First-principles data

a-SnO2-GeO2-SiO2-ZnO (25 mol% GeO2, 13 mol% SiO2 and 9 mol% ZnO, balance SnO2) | r2SCAN with HSE06's shift (remark: a learned potential made the glass) | computed Tauc gap: 2.89 eV | n (λ = 633 nm): 1.891
a-S85Ge10Si5 | r2SCAN+rVV10 (remark: a learned potential made the glass) | mass density: 2.174 g cm⁻³ | elastic modulus (E): 11.0 GPa | mean coordination number (MCN): 2.30 | bond length averaged over all bonds: 2.136 Å | formation energy per atom: -0.131 eV/atom
a-ZrO2-Ta2O5 (30.7 mol% Ta2O5, balance ZrO2) | r2SCAN with HSE06's shift (remark: a learned potential made the glass) | computed Tauc gap: 4.88 eV | n (λ = 633 nm): 2.168
a-Si0.84B0.16O0.81N0.74 | DFT-r2SCAN (remark: a learned potential made the glass) | total dielectric constant (electronic + ionic): 5.60
a-Se63As22Ge15 | a learned potential | mass density: 4.053 g cm⁻³ | number density (ρ_N): 31.65 atoms/nm³ | average CN: 2.527
a-Ga0.5In0.27Sn0.23O1.615 | DFT-r2SCAN (remark: a learned potential made the glass) | total dielectric constant (electronic + ionic): 13.8
a-Ta2O5-Bi2O3-Al2O3 (29 mol% Bi2O3 and 10 mol% Al2O3, balance Ta2O5) | r2SCAN with HSE06's shift (remark: a learned potential made the glass) | computed Tauc gap: 4.28 eV | n (λ = 633 nm): 2.164
amorphous As35Te53S12 | DFT-r2SCAN (remark: a learned potential made the glass) | total dielectric constant (electronic + ionic): 23.7
a-Al2O3-Y2O3-SiO2 (38.7 mol% SiO2 and 21 mol% Y2O3, balance Al2O3) | DFT-r2SCAN (remark: a learned potential made the glass) | total dielectric constant (electronic + ionic): 10.2
a-Si0.63Al0.23Ca0.14O1.33N0.27 | DFT-r2SCAN (remark: a learned potential made the glass) | total dielectric constant (electronic + ionic): 6.82
a-In0.68Zn0.32O1.34 | DFT-r2SCAN (remark: a learned potential made the glass) | total dielectric constant (electronic + ionic): 14.6
amorphous W51Y20P17Al12 alloy | DFT-r2SCAN (remark: a learned potential made the glass) | mass density: 10.66 g cm⁻³ | mean coordination number (MCN): 11.6 | bond length averaged over all bonds: 2.948 Å | formation energy per atom: -0.141 eV/atom
amorphous Si64Mg29Al7 oxide | r2SCAN+rVV10 (remark: a learned potential made the glass) | mass density: 2.582 g cm⁻³ | elastic modulus (E): 87.7 GPa | ⟨CN_cation⟩: 4.22 | bond length averaged over all bonds: 1.768 Å | formation energy per atom: -2.97 eV/atom
amorphous B62Ba33Si5 oxide | r2SCAN+rVV10 (remark: a learned potential made the glass) | bond length averaged over all bonds: 2.192 Å | formation energy per atom: -2.85 eV/atom
amorphous Sn57Zn24Hf11Ga8 oxide | r2SCAN with HSE06's shift (remark: a learned potential made the glass) | n (λ = 633 nm): 2.037
a-Ta2O5-La2O3 (33 mol% La2O3, balance Ta2O5) | DFT-r2SCAN (remark: a learned potential made the glass) | total dielectric constant (electronic + ionic): 17.8